DFT results

At the BEEF-vdW level, ZrTa3N2 [Pc] (compare: mixture) shows a BEEF-vdW formation energy of -0.926 eV per atom, a Bayesian error estimate for the energy of formation (BEEF-vdW) of 0.140 eV per atom, a spread of ΔE = E − E(competing-phase mixture) of 23 meV/atom and a fraction of the ensemble in which it is lower in energy than the mixture of competing phases of 2 %.
At the BEEF-vdW level, the vanadium beryllium boride V2Be3B [No. 194] (compare: mixture) shows a BEEF-vdW formation energy of -0.316 eV per atom, a Bayesian error estimate for the energy of formation (BEEF-vdW) of 0.042 eV per atom, a spread of ΔE = E − E(competing-phase mixture) of 11 meV/atom and a fraction of the ensemble in which it is lower in energy than the mixture of competing phases of 0.0 %.